Formula, Case, Theory, Remark, ¹⁷O quadrupolar coupling constant C_Q [MHz]
a-InGaZnO4 model prepared by cooling at 270 K/ps, "O atom (bonded to 2 In and 1 Zn; 3.73 Å from the defect) at interstitial H (charge +1; as a hydroxyl; nearest metals Zn at 2.4 Å, Zn at 2.6 Å, In at 2.7 Å, Ga at 3.0 Å and In at 3.0 Å)", HSE06 on r2SCAN geometries, such values missed their lab check; a learned potential made the glass; includes a lasting rearrangement of the glass, 3.85